Calculated properties

Cd4SnS5 (I4/mmm) by PET-OMAD-S (machine-learned potential) => formation energy from the elements -0.52 eV per atom
KGdPo<sub>2</sub> (P6<sub>3</sub>/mmc) by hybrid DFT (HSE06) => formation energy from the elements -1.35 eV per atom
hafnium zirconium tin sulfide HfZrSnS<sub>6</sub> (R3) by DFT (r2SCAN) (remark: doubtful: it includes the strain energy of another functional's geometry) => formation energy from the elements -1.32 eV per atom
NbRuPdCu intermetallic (Pmmm) by DFT (PBEsol) => formation energy from the elements -0.22 eV per atom
zinc molybdenum oxide ZnMoO<sub>4</sub> (P2/c) by DFT (PBEsol) => formation energy from the elements -1.85 eV per atom [experiment: ZnMoO4 (P-1): formation enthalpy -1139.7 kJ/mol]
Sr<sub>2</sub>SI<sub>2</sub> (R-3m) by vdW-DF3-opt2 => formation energy from the elements -2.15 eV per atom
TaTiHf2Nb2Si4 (P2/m) by r²SCAN+D3(BJ) => formation energy from the elements -0.84 eV per atom
BaMgB2O5 (C2) by SevenNet-0+D3(BJ) (machine-learned potential) => formation energy from the elements -2.79 eV per atom